Calculated properties

PdHg2Zn2 (space group R-3m, No. 166); DFT (r2SCAN); spectral reflectance at 589 nm: 61.81 %; RI at 589 nm: 2.378; k at 589 nm: 3.674
TiCo2NiSi5 (space group P3m1); DFT (r2SCAN); spectral reflectance at 589 nm: 40.16 %; RI at 589 nm: 3.657; k at 589 nm: 1.660; RI at 193 nm: 1.918; k at 193 nm: 2.782
NbCo2Ag (space group Pm-3m, No. 221); rMS-RPBEl; spectral reflectance at 589 nm: 60.37 %; RI at 589 nm: 3.873; k at 589 nm: 3.918; RI at 193 nm: 1.147; k at 193 nm: 2.157
Ta2MoWCo8 (space group P-4m2); MS2; spectral reflectance at 589 nm: 61.99 %; RI at 589 nm: 2.748; k at 589 nm: 3.856; RI at 193 nm: 1.175; k at 193 nm: 2.495
Hf4CdC2As (space group P-6m2, No. 187); DFT-PBEsol; spectral reflectance at 589 nm: 46.64 %; RI at 193 nm: 2.115; k at 193 nm: 2.111
MnNbO3 (space group R-3c, No. 167); DFT (r2SCAN); spectral reflectance at 589 nm: 12.33 %; RI at 589 nm: 1.799; k at 589 nm: 0.611; RI at 193 nm: 2.174; k at 193 nm: 1.102
Cu4Al3Sn3 (space group P3m1, No. 156); DFT-PBEsol; spectral reflectance at 589 nm: 72.05 %; RI at 589 nm: 2.946; k at 589 nm: 5.156; RI at 193 nm: 0.656; k at 193 nm: 2.026
Ag2CuSiO4 (space group I-4); BEEF-vdW; spectral reflectance at 589 nm: 8.495 %; RI at 589 nm: 1.651; k at 589 nm: 0.435; RI at 193 nm: 2.098; k at 193 nm: 0.615
HfZrTiVS8 (space group P2/m, No. 10), same cell size and shape as HfZrTiSnS8; rev-vdW-DF2; spectral reflectance at 589 nm: 40.99 %; RI at 589 nm: 3.053; k at 589 nm: 2.066; RI at 193 nm: 1.574; k at 193 nm: 1.699
LaCd2SiN (space group Cmcm, No. 63); DFT-PBEsol; spectral reflectance at 589 nm: 51.87 %; RI at 589 nm: 3.632; k at 589 nm: 2.954; RI at 193 nm: 1.069; k at 193 nm: 1.764
In4GaN4As (space group I-4m2, No. 119); DFT (r2SCAN); spectral reflectance at 589 nm: 20.41 %; RI at 589 nm: 2.613; k at 589 nm: 0.279; RI at 193 nm: 1.965; k at 193 nm: 2.006
BiTiO3 (space group P63/mmc, No. 194); DFT-PBEsol; spectral reflectance at 589 nm: 8.678 %; RI at 589 nm: 1.416; k at 589 nm: 0.604; RI at 193 nm: 1.844; k at 193 nm: 1.613
CaAuAs (space group P-6m2, No. 187), uniaxial [1-100] strain of +1.2%; DFT-PBEsol; spectral reflectance at 589 nm: 46.33 %; RI at 589 nm: 3.665; k at 589 nm: 2.356; RI at 193 nm: 1.640; k at 193 nm: 1.823
Ca3MgZn2N2Bi2 (space group Pm, No. 6); DFT-PBEsol; spectral reflectance at 589 nm: 41.22 %; RI at 589 nm: 4.220; k at 589 nm: 1.211; RI at 193 nm: 1.197; k at 193 nm: 1.915
CoIn4Cu5 (space group P3m1); DFT-PBEsol; spectral reflectance at 589 nm: 77.03 %; RI at 589 nm: 1.663; k at 589 nm: 4.676; RI at 193 nm: 0.577; k at 193 nm: 1.844
ε1-copper germanide (space group Pmmn, No. 59); SCAN; spectral reflectance at 589 nm: 51.31 %; RI at 589 nm: 2.938; k at 589 nm: 2.938; RI at 193 nm: 1.476; k at 193 nm: 2.087